Calculated properties

Al3As2Sb (space group P3m1), +0.75% uniaxial strain along [1-100] / SevenNet-l3i5 (machine-learned potential) / volume 25.8 Å³ per atom
orthorhombic AlGa3P3Sb (space group Pmm2) / PET-OMAD-S (machine-learned potential) / volume 22.1 Å³ per atom
rhombohedral MgGeN2 (magnesium germanium nitride) (space group R3m), -2% biaxial strain in the (0001) plane / PET-OMAD-S (machine-learned potential) / volume 11.6 Å³ per atom
rhombohedral Al2AsP (space group R3m), +0.5% biaxial strain in the (11-20) plane / SevenNet-0+D3(BJ) (machine-learned potential) / volume 21.5 Å³ per atom